{"formula": "a 3-atom Ag cluster on hydroxylated monoclinic HfO2(-111), with 2.3 terminal OH and 2.3 bridging OH per nm²", "xc": "r2SCAN+rVV10", "remark": "this method missed its lab check; reactions weren't searched for, so a lower one may exist", "energy of the surface-bond-breaking configuration relative to the lowest-energy intact configuration [eV]": 0.02}
{"formula": "5-atom W cluster on the bare m-ZrO2(-111) surface", "xc": "r2SCAN+rVV10", "remark": "this method missed its lab check; reactions weren't searched for, so a lower one may exist", "energy of the surface-bond-breaking configuration relative to the lowest-energy intact configuration [eV]": -0.14}
{"formula": "adsorbed Mg 4-mer on O-modified Ru(0001) (2×2 adlayer, θ = 1/4, hcp threefold sites)", "xc": "r2SCAN+rVV10", "remark": "the slab's magnetism may be an artefact; this method missed its lab check; reactions weren't searched for, so a lower one may exist", "energy of the surface-bond-breaking configuration relative to the lowest-energy intact configuration [eV]": -3.07}
{"formula": "a 2-atom Ni cluster on bare RuO2(110)", "xc": "DFT (PBEsol)", "remark": "the slab's magnetism may be an artefact; the same calculation in r2SCAN+rVV10 missed its lab check; reactions weren't searched for, so a lower one may exist", "energy of the surface-bond-breaking configuration relative to the lowest-energy intact configuration [eV]": -0.46}
{"formula": "Re3 cluster adsorbed on the bare (100) surface of distorted cubic TaN", "xc": "DFT (PBEsol)", "remark": "a soft, vacancy-free slab, unlike the real crystal; the same calculation in r2SCAN+rVV10 missed its lab check; reactions weren't searched for, so a lower one may exist", "energy of the surface-bond-breaking configuration relative to the lowest-energy intact configuration [eV]": -1.66}
{"formula": "a 3-atom Mo cluster on TiN(111), with a full layer of NH in the places of the next N", "xc": "r2SCAN+rVV10", "remark": "an idealized termination; this method missed its lab check; reactions weren't searched for, so a lower one may exist", "energy of the surface-bond-breaking configuration relative to the lowest-energy intact configuration [eV]": -3.78}
{"formula": "Fe cluster with 6 atoms on Cu(100)", "xc": "r2SCAN+rVV10", "remark": "this method missed its lab check; reactions weren't searched for, so a lower one may exist", "energy of the surface-bond-breaking configuration relative to the lowest-energy intact configuration [eV]": -0.20}
{"formula": "Mn_6 on the (101) surface of α-cristobalite SiO2 bearing 4.9 F atoms per nm²", "xc": "r2SCAN+rVV10", "remark": "this method missed its lab check; reactions weren't searched for, so a lower one may exist", "energy of the surface-bond-breaking configuration relative to the lowest-energy intact configuration [eV]": -0.89}